DFT results

## β-Si3N4 in P63/m, B on Si's site next to Ti on Si's site, charge -1
r2SCAN results
Bader charge on a single N atom at 0.9 Å from the defect centre: -1.95 e
Bader charge on a single N atom at 1.8 Å from the defect centre: -2.24 e
2-atom average QTAIM charge for the lower-valued of 2 kinds of N site 2.6 Å from the defect centre: -2.25 e
N Bader charge averaged over 2 atoms of the type with the higher signed value among 2 types 2.6 Å from the defect center: -2.08 e
Bader charge on a single Si atom at 2.6 Å from the defect centre: 3.08 e
Bader charge on a single N atom at 3.1 Å from the defect centre: -2.09 e